Computed values

* Sr8RhAu2 (#12): DFT (PBEsol) near-Fermi-level density of states (DOS, window half-width ≈ 0.4 eV) 0.698 states/eV per atom, isotropic shear modulus μ (Hill approximation) 6.68 GPa, VRH-averaged elastic modulus E 18.28 GPa, Poisson's ratio (Voigt–Reuss–Hill average) 0.368, vL (polycrystal) 2.640 km s⁻¹, transverse elastic wave velocity in the polycrystal 1.205 km s⁻¹
* Sc2NiGa (110) (#123), 4.5 Å film: HISS workfunction 3.63 eV
* CrRh (110) (#123), 11.1 Å film: v2-sregTM workfunction 4.61 eV
* TaW5As6 (Amm2): PET-OMAD-S (machine-learned potential) isotropic shear modulus μ (Hill approximation) 82.17 GPa, VRH-averaged elastic modulus E 217.0 GPa, maximum phonon frequency at Γ (simulation cell) 320.1 cm-1, ΔE_mix vs. Cmcm WAs and Cmcm TaAs 15.21 meV/atom, Poisson's ratio (Voigt–Reuss–Hill average) 0.321, vL (polycrystal) 4.790 km s⁻¹
* K3ScTa2O9 (P-3m1): vdW-DF near-Fermi-level density of states (DOS, window half-width ≈ 0.4 eV) 0.559 states/eV per atom
* Ba3Au4 (100) (#71), 10.9 Å film: HSE06 hybrid DFT near-Fermi-level density of states (DOS, window half-width ≈ 0.2 eV) 0.515 states/eV per atom
* Ni6InGaN (#216): DFT-LDA (remark: doubtful: it includes the strain energy of another functional's geometry) ΔE_mix vs. Fm-3m Ni6In2N and Fm-3m Ni6Ga2N 14.72 meV/atom
* Fe5Pt4Pd (#123): DFT-LDA near-Fermi-level density of states (DOS, window half-width ≈ 0.2 eV) 0.703 states/eV per atom, spin polarization near the Fermi level -47.14 %, maximum site-projected spin moment 2.965 μB
* Ti2ZnO (#63): SevenNet-l3i5 (machine-learned potential) ΔEf -1.31 eV/atom
* Sc5RuNi2 (I4/mcm), neutral B interstitial, 32-atom cell: r2SCAN meta-GGA largest atomic shift in the host crystal 0.290 angstrom
* USbAsO6 (#8): HSE06+D3(BJ) calculated energy band gap 2.86 eV
* BaAu2Ga2 (I4/mmm), (100) surface, 4.5 Å film: DFT (PBEsol) workfunction 3.66 eV
* FeAu2Zn (#225): DFT (PBEsol) calculated energy band gap 0.00 eV
* Ca5NbN4F2 (#38), Sb on the Nb site (Sb_Nb), 1 in 4: PET-OMat-S (machine-learned potential) substitution energy E_sub 3.73 eV
* ordered GaTe0.375S0.625 (#1), P on the S site (P_S) (site 4 of 5), 1 in 10: HSE06+D3(BJ) calculated largest energy gap near the Fermi level 0.867 eV, calculated E_LUMO − E_HOMO 0.000 eV
* PdNi2 (#164): PET-OMat-S (machine-learned potential) average volume per atom 12.5 Å3/atom
* La2Au2Ga (100) (#127), 7.9 Å film: r2SCAN+SOC (remark: doubtful: it includes the strain energy of another functional's geometry) specific surface energy 0.97 J/m2
* LiCd3Ti4Al4Ga4 (#42): HSE06 hybrid DFT average volume per atom 16.4 Å3/atom
* CsRbH2Br3Cl (#5): r2SCAN meta-GGA (remark: doubtful) hole eff. mass (directional harmonic avg.) 1.254 m_0
* SrMn2Sb2 (#164), Ge on the Sb site (Ge_Sb), 1 in 12: DFT (PBEsol) (remark: doubtful) total spin magnetic moment of the cell 0.111 μB, maximum site-projected spin moment 3.788 μB
* BiInSe3 (010) (#62), 8.2 Å film: r2SCAN meta-GGA ionization potential (IP) 5.98 eV
* ScZrIrAg (110) (#216), 9.3 Å film: SG4 (remark: doubtful: it includes the strain energy of another functional's geometry) specific surface energy 1.50 J/m2
* Ta2RuN3 (10-10) (#189), 4.4 Å film: mBEEF workfunction 4.71 eV
* CdZn2S2Te (11-20) (#156), 6.1 Å film: DFT (PBEsol) specific surface energy 0.37 J/m2
* SnS (Cmc21), sheet, 1 layer: OFR2 calculated minimum direct energy gap 1.792 eV [experiment: bulk SnS (orthorhombic, Pnma): smallest direct gap 1.3 eV]
* Au4Ag2Li3 (C2/m): optPBE-vdW (remark: doubtful: it includes the strain energy of another functional's geometry) ΔEf -0.37 eV/atom
* Zr5Rh2Pt (#69): HSE06 hybrid DFT near-Fermi-level density of states (DOS, window half-width ≈ 0.4 eV) 0.836 states/eV per atom
* 2H-BaNiO3 (P63/mmc), Ga substituting for Ni, 1 in 6: HSE06 hybrid DFT calculated E_LUMO − E_HOMO 0.000 eV
* Ba4Mg5La (110) (#123), 8.9 Å film: r2SCAN+SOC (remark: doubtful: it includes the strain energy of another functional's geometry) specific surface energy 0.50 J/m2
* BaFeRhP2 (I-4m2), (100) surface, 5.8 Å film: DFT (PBEsol) magnetic moment 0.24 Bohr magnetons per atom
* KScTl2I6 (#146), Te on the I site (Te_I) (site 1 of 2), 1 in 18: r2SCAN+rVV10 total spin magnetic moment of the cell 1 μB, maximum site-projected spin moment 0.419 μB
* TaW4N5 (#8): HSE06 hybrid DFT near-Fermi-level density of states (DOS, window half-width ≈ 0.4 eV) 0.379 states/eV per atom